formula, space group, case, method, remark, surface energy [J/m^2]
SeTeZn2(010) surface, Cm, 10.4 Å film, HISS, doubtful: it includes the strain energy of another functional's geometry, 0.34